Calculated properties

## bare Mo(110) versus 4H-SiC(0001), with one H on each top Si atom, initial uptake of MoOCl4 with no inhibitor, p$_{precursor}$ = 10 Pa
transition-state theory on r2SCAN+rVV10 (no better than guessing on published processes) results
remark: this method missed its lab check on sticking probabilities; first steps on ideal surfaces, not a film's selectivity; the limits are for a further step that takes 1 s or no time; this approach missed its lab check on selectivity; uptake on Mo(110) may be too high
lower limit of log10 of the uptake rate on Mo(110) over that on H-terminated SiC (550 °C): 12.6
upper limit of log10 of the uptake rate on Mo(110) over that on H-terminated SiC (550 °C): 15.5